Formula; Symmetry; Functional; Bulk modulus B_0 [GPa]
Sc8As3PS3; #166; r²SCAN; 88
GaAg8; #139; r²SCAN; 102
Ba2La2Co4O11; P2/m; r²SCAN+U; 139
Ho6MnTe2; P-62m; r²SCAN+rVV10; 61